Calculated properties

## RhIr3Si2 (P-4m2)
r²SCAN results
compression modulus: 262 GPa

## Al2 Be1 P4 Sn1 (#82)
r2SCAN+rVV10 results
compression modulus: 86 GPa